β-Si3N4(0001) with 6.0 NH2 and 6.0 NH per nm², band of the antisymmetric Ru-C stretch of C bonded to O and Ru (mixed with the skeletal bend at C bonded to three C and Ru; one mode per cell) at the reacting site after the step Ru(dmbd)(CO)3 → Ru(dmbd)(CO)2* + CO (dmbd = 2,3-dimethylbutadiene), 1.5 nm² cell by r2SCAN+rVV10 (remark: the product may have lower forms) → d$_{avg}$ of the bonds involved in the stretching mode 1.869 angstrom, Cartesian spring constant between the bonded atoms along the internuclear axis 12.3 eV/Å²
atomic N adsorbed on Ru(0001) precovered with 1.9 chd per nm², 1.59 nm² cell, chd: 1,3-cyclohexadiene by r2SCAN+rVV10//rev-vdW-DF2 (remark: the same calculation in rev-vdW-DF2 missed its lab check on clean surfaces; the clean surface's cell may differ in width) → change in adsorption energy relative to the clean surface (positive = weaker binding) 0.19 eV
BN (F$\bar{4}$3m), point defect V$_{\mathrm{B}}$, total magnetization (μB): 3 for q = 0, 2 for q = -1 by HISS (remark: the carrier changes its orbital on the way; such barriers missed their lab check, and real ones can be far lower) → hole capture barrier E$_b$ (classical, CCD, initial charge state q = -1) 2.38 eV, Marcus barrier height for hole trapping at the defect with charge -1 1.72 eV
the reaction HCOOH* → COOH* + H* on Mo(110) precovered with 3.6 PF3 per nm², 1.12 nm² cell by rev-vdW-DF2 (remark: this method missed its lab check on clean surfaces' barriers) → reaction barrier measured from the adsorbed reactant 0.43 eV, reverse reaction barrier with respect to separately adsorbed products 0.88 eV, ΔE$_{TS}$ relative to the clean surface (gas-phase reference for both) -0.14 eV
amorphous oxide of In and Zn in the atomic ratio 1:3, In atom (bonded to 6 O at 2.13 to 2.44 Å), no defects, quench #6 by r2SCAN with semicore states (remark: such values missed their lab check, which had only other elements; a learned potential made the glass) → quadrupole coupling constant C_Q of ¹¹⁵In 299 MHz
aqueous conversion of [Cd(C2HO4)(H2O)5]⁺ (octahedral, singlet, ligand bound by 1 carboxyl O, protonated at carboxyl O) to [Cd(C2HO4)(H2O)6]⁺ (pentagonal bipyramidal, singlet, ligand bound by 1 carboxyl O, protonated at carboxyl O), balanced by liquid water; ligand, in any protonation state: oxalate by ωB97M-V/SMD//B3LYP-D4 with no outer waters (remark: not checked against measurements) → ΔG⦵ at 25 °C 8.6 kJ mol⁻¹
inward diffusion of H at the ferromagnetic Ni(111) surface, the most weakly bound atom of an adsorbed layer of 14.7 H atoms/nm² (7 per cell), with the others left on the surface, from its most stable site up to 2.15 Å deep to that 2.15 to 4.3 Å deep, no tunneling by r2SCAN+rVV10 + harmonic transition-state theory on rescaled rev-vdW-DF2 geometries and vibrations (remark: not checked against measurements) → base-10 logarithm of the rate constant in s⁻¹ at 200 °C 6.1, base-10 logarithm of the rate constant in s⁻¹ at 300 °C 7.3, base-10 logarithm of the rate constant in s⁻¹ at 400 °C 8.1
one Sb interstitial in phosphorus-doped silica glass with one P per eight Si, q = +2, E$_F$ = E$_g$/2 above the VBM, average of the lowest-energy sites of all cells by r²SCAN (remark: not checked against measurements; the glass is a bond-switching model) → solution energy referenced to bulk Sb 3.96 eV, solution energy with a gas-phase Sb atom as reference 1.42 eV
amorphous Al2O3 between TaN(001) electrodes with 4.8 more O per nm², O atom (bonded to 3 Al at 1.75 to 1.80 Å; 2.6 Å from the defect's centre; 4.3 Å into the amorphous Al2O3 from the electrode's outer plane) at interstitial F (2.0 Å into the amorphous Al2O3 from the electrode's outer plane) in a stack by PBEsol ΔSCF on r2SCAN geometries (remark: atoms' shifts narrowly missed their lab check; one small model of the interface; the stack has a lower, rebuilt form; the oxide's binding energies are probably too high) → O 1s core-electron binding energy (CEBE) from the Fermi level, with one-line calibration to experiment 532.70 eV
α-cristobalite SiO$_2$(101) surface with 4.9 single silanol groups per nm², gain peak (mostly the O-H stretch of OH bonded to Ru) in the infrared difference spectrum (after less before, reacting groups only, field normal to the surface, 20 cm-1 line width) of the step O-Ru(C5H5)* + H2O + H2O → O-Ru(OH)* + CpH + H2O (earlier: RuCp2 binds at O-H and loses Cp as CpH), cell covering 1.6 square nanometres by r2SCAN+rVV10 (remark: not checked against measurements; the product may have lower forms) → infrared intensity per cell of a single line as high as the gain peak 11 km/mol
cubic InP (F$\bar{4}$3m), C$_{\mathrm{P}}$–Cd$_{\mathrm{In}}$, charge -1, spin 1/2, about C3v symmetry, nucleus: Cd with 3 P at 2.56 Å and 1 C at 2.67 Å, part of the defect, 2.67 Å from the atom with the most spin by HSE → net unpaired spin inside the atomic Voronoi polyhedron 0.059 electrons, l = 0 projected spin population in the atom's PAW sphere -0.004 electrons, integrated p spin density inside the atomic PAW sphere 0.030 electrons, d contribution to the site's PAW-sphere spin magnetisation 0.010 electrons, atomic f spin population ρ$_f$ (PAW sphere) 0.001 electrons
amorphous Ga-Zn oxide (Ga:Zn = 1:1), O atom (neighbours Ga at 1.87 Å (which has 4 O), Ga at 1.89 Å (4 O), Ga at 1.91 Å (3 O); 2.98 Å from the defect) at an O vacancy (charge 0; the missing O was bonded to 1 Ga and 2 Zn; nearest metals Ga at 1.4 Å, Zn at 1.5 Å, Zn at 1.8 Å, Ga at 3.3 Å and Ga at 3.4 Å) by r2SCAN with a full core hole (remark: such values missed their lab check; a learned potential made the glass) → E$_{onset}$(with defect) − E$_{onset}$(without defect) for the same atom's O K-edge absorption -0.63 eV, shift of the intensity-weighted mean energy of the O K-edge absorption vs. the same atom with the defect absent 0.04 eV
Ga$_2$O$_3$ in the amorphous state, Ga atom (bonded to 4 O; 3.14 Å from the defect) at an O vacancy (charge +2; the missing O was bonded to 3 Ga; nearest metals Ga at 2.0 Å, Ga at 2.2 Å, Ga at 2.6 Å, Ga at 3.1 Å and Ga at 3.4 Å) by LAK on r2SCAN geometries (remark: such values missed their lab check; a learned potential made the glass) → nuclear quadrupole coupling constant C_Q of ⁷¹Ga 12.4 MHz
monoclinic HfO2 (P21/c), Ti on Hf's site next to a vacancy of O, on the O site with 3 Hf neighbours at a mean 2.08 Å, net spin 2 μB at charge 0 and 1 μB at charge -1, in a metastable form at charge -1 by DD-r2SCAN → (-/0) charge transition level above the VBM 5.02 eV, (-/0) charge transition level below the CBM 1.56 eV
(OH + H)/Si(100)-(2×1) (one pair per dimer, all OH on one side of the row), C atom (in C6H16HfN2; bonded to 3 H and N; one of 2 alike) of the adsorbed product of the step O-H* + O-Hf(NEtMe)3* → (O)2Hf(NEtMe)2* + HNEtMe (earlier: Hf(NEtMe)4 binds at O-H and loses NEtMe as HNEtMe), adsorbed at a surface density of 0.85 × 10¹⁴ per cm² by PBEsol ΔSCF on r2SCAN+rVV10 geometries (remark: not checked against measurements; the surface is metastable, as it has a lower form; the product may have lower forms) → core-level C 1s binding-energy shift relative to C bonded to 3 H and N in gaseous Hf(NEtMe)4, a mean over 4 such atoms -0.50 eV
borophosphosilicate glass with three B and two P to 14 Si (modelled as Si28B6P4O75), reaction B-O + CH3OH → B-OCH3 + H-O of one molecule with one B-O bond, at one 1.36 Å bond picked as typical, with the attacked B bonded to 3 O, and the leaving O to 1 B and 1 Si at an angle of 139° to the bond by r2SCAN on r2SCAN+rVV10 geometries (remark: barely checked against measurements; the glass is a bond-switching model; probably about 0.2 eV too low, to judge by coupled cluster on molecules) → E$_{TS}$ (vs. free gas + empty glass) 1.61 eV
TaBr$_5$* → TaBr$_4$* + Br* over Si-terminated TaSi$_2$(10$\bar{1}$2) in the presence of 3.9 N(CH$_3$)$_2$ per nm², 1.53 nm² of surface per periodic cell by r2SCAN+rVV10//rev-vdW-DF2 (remark: the same calculation in rev-vdW-DF2 missed its lab check on clean surfaces' barriers; it may split as it lands; the surface itself rearranges) → reaction barrier measured from the adsorbed reactant 0.40 eV
amorphous In-Ga-Zn oxide (In:Ga:Zn = 2:1:3), O atom (bonded to 2 In and 1 Zn; 3.83 Å from the defect) at an O vacancy holding one H (charge +1; as H on metal; the missing O was bonded to 3 In; nearest metals In at 2.1 Å, In at 2.2 Å, In at 2.6 Å, Ga at 2.7 Å and Ga at 3.2 Å) by r²SCAN (remark: such values missed their lab check; a learned potential made the glass) → C_Q (e²qQ/h) of ¹⁷O 4.60 MHz, η$_Q$ 0.65
Pca2₁ Hf$_{0.5}$Zr$_{0.5}$O$_2$ with 3.12% Sr on cation sites, compensated by vacancies on 1.56% of O sites, +2% biaxially strained (001) film, disorder represented by a single Zr$_{16}$Hf$_{15}$SrO$_{63}$ SQS, concerted polarization flip via Pbcm as the oxygens pass between cations from one side of their plane to the other by DFT-LDA (remark: the same calculation in r2SCAN+rVV10 missed its lab check; real films switch at far lower fields) → intrinsic E$_c$ from the steepest slope of the path (forward) 16.2 MV/cm, backward-switching intrinsic E$_c$, from the steepest gradient of the energy–polarization path 16.2 MV/cm
HfF$_4$ (amorphous), ligand transfer F* + Al(C2H5)3 → C2H5* + AlF(C2H5)2, which hands C2H5 to a top Hf atom (originally bonded to 6 F), simulation cell with a 1.39 nm² cross-section parallel to the surface by RPBE//r2SCAN+rVV10 (remark: r2SCAN+rVV10 missed its lab check on barriers; a higher saddle may lie on the way; a lower path may exist; one site of one small amorphous model) → activation energy from the adsorbed state 0.15 eV, saddle-point energy relative to the separated reactants 0.31 eV, transition-state energy relative to the adsorbed products 0.57 eV
single W atom on freestanding pristine hexagonal bilayer SiO$_2$ by rev-vdW-DF2 on r2SCAN+rVV10 geometries (remark: not checked against measurements; the top is a crossing of two electronic states; a lower site may be missing; a trap on the path costs more to leave; assumes that the spin changes freely) → cross-layer diffusion barrier starting at the landing site 0.98 eV
planar-constrained hexagonal h-AlN with 8.33% of the cations replaced by Zn and 8.33% by Hf, pinned to the wurtzite polymorph's (0001) surface mesh, biaxial in-plane strain of 0%, cation disorder from a single Al$_{40}$Zn$_4$Hf$_4$N$_{48}$ SQS by DFT-LDA (remark: not checked against measurements) → energy relative to the wurtzite film 330.1 meV per formula unit
amorphous In-Ga-Zn-O (In:Ga:Zn = 1:3:6), Zn atom (bonded to 4 O at 1.93 to 2.02 Å), no defects, quench #6 by r2SCAN with semicore states (remark: such values missed their lab check; a learned potential made the glass; the sign means little, as η is near 1) → nuclear quadrupole coupling constant C_Q of ⁶⁷Zn 16.0 MHz
single interstitial B atom in a-Ru$_{70}$Ta$_{30}$, relaxation started from the biggest holes in the network, averaged over sites by r²SCAN (remark: not checked against measurements; a learned potential made the glass) → solution energy referenced to bulk B -1.00 eV, E$_{sol}$ at the saddle point of the easiest hop, referenced to bulk B 0.08 eV